{"formula": "LaKSe2", "sg": "R-3m, rhombohedral", "xc": "HSE06", "computed minimum direct band gap [eV]": 3.456}
{"formula": "GeC", "sg": "Imm2, orthorhombic", "xc": "SevenNet-l3i5 (machine-learned potential)", "remark": "doubtful: it includes the strain energy of another functional's geometry", "enthalpy of formation [eV/atom]": 1.09}
{"formula": "IrZrSi", "sg": "P-62m, hexagonal", "xc": "TM", "remark": "doubtful: it includes the strain energy of another functional's geometry", "enthalpy of formation [eV/atom]": -1.17}
{"formula": "Zr2LaNaO6", "sg": "Pmn21, orthorhombic", "xc": "HSE06", "ρ_calc [g/cm³]": 5.467, "average nearest-neighbor distance [Å]": 2.144, "length of lattice vector a [Å]": 8.109, "unit cell dimension b [Å]": 5.823, "lattice parameter c [Å]": 5.666, "minimum pair distance r_min around Zr sites [Å]": 2.068}
{"formula": "Sc2Ge2O7", "sg": "C2/m", "case": "at 9 GPa", "xc": "HSE06", "conduction-band effective mass [mₑ]": 0.53}
{"formula": "Ca2Lu2O5", "sg": "P4/mmm", "xc": "mBJ", "remark": "doubtful", "direction-averaged hole mass mh (harmonic mean) [mₑ]": 2.622}
{"formula": "SnSc2MgO6", "sg": "P-3m1, trigonal", "xc": "MS2", "computed minimum direct band gap [eV]": 1.050}
{"formula": "SnS2O8", "sg": "C2/m, monoclinic", "case": "under an applied pressure of 3 GPa", "xc": "rev-vdW-DF2", "computed E_gap [eV]": 2.84}
{"formula": "Ni3AuO", "sg": "Pm-3m", "xc": "r2SCAN+rVV10", "enthalpy of formation [eV/atom]": -0.28}
{"formula": "Sr2Al3GaSe8", "sg": "Pm", "case": "on the lattice of Ba2Al3GaSe8", "xc": "vdW-DF-C09", "computed minimum direct band gap [eV]": 2.751}
{"formula": "ordered Ge0.5Si0.5O2", "sg": "P-421m, tetragonal", "case": "+0.8% (001) biaxial strain", "xc": "PBEsol", "conduction-band effective mass [mₑ]": 0.33}
{"formula": "Cd2PdY3", "sg": "P-3m1, trigonal", "xc": "PBEsol+DMFT", "largest local d moment surviving at long times in the paramagnet [μ_B]": 0.011, "max. instantaneous d moment [μ_B]": 0.732, "effective mass enhancement": 1.003}
{"formula": "AgSbSe", "sg": "Pnma, orthorhombic", "case": "uniaxially strained by -1.6% along [001]", "xc": "B3LYP", "remark": "doubtful: the run may have ended in a false, metastable or unconverged electronic or spin state", "computed minimum direct band gap [eV]": 0.263}
{"formula": "Ga6MoNb", "sg": "P4/mmm, tetragonal", "xc": "PBEsol", "bulk modulus B [GPa]": 141}
{"formula": "Ni5RuMoTa", "sg": "Pmm2, orthorhombic", "xc": "SevenNet-0 (machine-learned potential)", "VRH shear modulus G [GPa]": 51.04, "Young's modulus (Voigt–Reuss–Hill average) [GPa]": 142.5, "Poisson's ratio (Voigt–Reuss–Hill average)": 0.396, "longitudinal sound speed in the polycrystalline material [km/s]": 5.175, "transverse elastic wave velocity in the polycrystal [km/s]": 2.146, "elastic-constant Debye temperature TD [K]": 310.9}
{"formula": "V2Mg2O7", "sg": "C2/m, monoclinic", "xc": "PBEsol", "enthalpy of formation [eV/atom]": -2.63, "experimental value": "V2Mg2O7 (phase not stated): formation enthalpy = -2836 kJ/mol (298 K)"}
{"formula": "TiMgF6", "sg": "P-31c, trigonal", "xc": "SevenNet-0 (machine-learned potential)", "enthalpy of formation [eV/atom]": -3.44}
{"formula": "Sc3CoIn2", "sg": "P4/mmm", "case": "at 15 GPa", "xc": "PBEsol+SOC", "remark": "doubtful", "maximum atom-resolved spin moment [μ_B]": 0.472}
{"formula": "Zn2HgMg3S6", "sg": "Cm, monoclinic", "xc": "PBEsol", "computed minimum direct band gap [eV]": 1.762}
{"formula": "α-YSF", "sg": "P4/nmm, tetragonal", "xc": "LDA", "computed E_gap [eV]": 0.99}
{"formula": "Mg6LaSc", "sg": "P4/mmm", "xc": "PBEsol", "average DOS within approximately ±0.2 eV of the Fermi level [states/eV per atom]": 0.567}
{"formula": "triclinic tetrathiafulvalene (C6H4S4)", "case": "under an applied pressure of 2 GPa", "xc": "r2SCAN+D3(BJ)", "lowest optical phonon frequency at Γ (imaginary shown as negative) [cm-1]": 33.52}
{"formula": "Co2USi2", "sg": "P4/nmm, tetragonal", "xc": "PET-OMat-S (machine-learned potential)", "c44 [GPa]": 68.97, "Poisson's ratio (Voigt–Reuss–Hill average)": 0.333, "longitudinal sound speed in the polycrystalline material [km/s]": 5.125, "transverse elastic wave velocity in the polycrystal [km/s]": 2.563, "elastic-constant Debye temperature TD [K]": 353.9}
{"formula": "Bi3RuFe2O9", "sg": "P-3m1", "xc": "PBEsol", "remark": "doubtful", "V/N [A^3/atom]": 11.6}
{"formula": "β-BeO", "case": "+3% (100) biaxial strain", "xc": "PBEsol", "direction-averaged hole mass mh (harmonic mean) [mₑ]": 1.289, "median energy of optical excitations [eV]": 13.32, "energy difference ΔE with respect to the unstrained lattice [meV per atom]": 15.73, "average in-plane stress (tensile positive) [GPa]": 11.70}
{"formula": "PdBaS3", "sg": "P63/mmc, hexagonal", "xc": "PBEsol", "enthalpy of formation [eV/atom]": -0.99}
{"formula": "Ga3Ge2", "sg": "R-3m, rhombohedral", "xc": "PBEsol", "enthalpy of formation [eV/atom]": 0.11}
{"formula": "Ni2PdHfSi4", "sg": "Pm, monoclinic", "case": "uniaxially strained by +1.2% along [001]", "xc": "mBEEF", "average DOS within approximately ±0.2 eV of the Fermi level [states/eV per atom]": 0.427}
{"formula": "Fe5Pt6Co", "sg": "Cmmm, orthorhombic", "xc": "PET-OMat-S (machine-learned potential)", "bulk modulus B [GPa]": 194}
{"formula": "VMn2GaO6", "sg": "R3", "case": "-0.8% biaxial strain in the (0001) plane", "xc": "r2SCAN", "perpendicular strain ε⊥ along the (0001) normal [%]": 0.710}
{"formula": "PtRh2V3", "sg": "P4/mmm, tetragonal", "xc": "r2SCAN", "average DOS within approximately ±0.2 eV of the Fermi level [states/eV per atom]": 0.966, "VRH shear modulus G [GPa]": 115.7, "Young's modulus (Voigt–Reuss–Hill average) [GPa]": 301.6, "c11 [GPa]": 481.2, "c12 [GPa]": 113.9, "c13 [GPa]": 174.3}
{"formula": "In3Mg4Ge", "sg": "P4/mmm, tetragonal", "xc": "PET-OMat-S (machine-learned potential)", "enthalpy of formation [eV/atom]": -0.09}